Simulation summary

CsWCl₆ (cesium tungsten chloride) in C2/c, (1 0 1̄) face, top layer Cl, then Cl and Cl, from the bulk band edges by r²SCAN+U+rVV10 => ionization energy 6.76 eV
Ag₅(PO₄)Te (1 0 1) in P4/nmm, top layer 2 O, then O, from the bulk band edges by DFT-r2SCAN => ionization energy 5.39 eV
TlIn3S5 in C2/m, (001) surface, ending in half a plane of In over S, from the bulk band edges by DFT-r2SCAN => ionization energy 5.92 eV
SrMg₂Sb₂ (strontium magnesium antimonide) in P3̄m1, (101̄2) face, top layer Sb, then Mg, from the bulk band edges by DFT-HSE06 => ionization energy 4.63 eV
ordered AgInTe₁.₅S₀.₅ (1 1 0) in C2, top layer Te, then In, from the bulk band edges by r²SCAN+rVV10 => ionization energy 5.28 eV
B₂AsP (1 0 1) in I4̄2d, top layer half a layer of B, then As, from the bulk band edges by DFT-HSE06 => ionization energy 5.40 eV
Sb2F7 in P21/m, (011) surface, ending in half a plane of F over half a plane of F and F, from the bulk band edges by DFT-HSE06 => ionization energy 9.26 eV
PbPo (1 1 1) in Fm3̄m, top layer half a layer of Po, then Pb, from the bulk band edges by DFT-HSE06 => ionization energy 5.03 eV
NaPr2IrO6 in P21/c, (11-3) surface, ending in O over 2 O, from the bulk band edges by DFT-r2SCAN (remark: 4f levels left out) => ionization energy 4.50 eV
B₂SeS₂ (1 1 0) in I4₁md, top layer BS, then Se, from the bulk band edges by DFT-r2SCAN => ionization energy 5.66 eV
Li2SeO4·H2O in P21, (001) surface, ending in H over O, from the bulk band edges by DFT-HSE06 => ionization energy 8.77 eV
stannite-type Cu₂FeSnSe₄ (1 0 1), top layer Se, then Cu, from the bulk band edges by DFT-r2SCAN => ionization energy 6.14 eV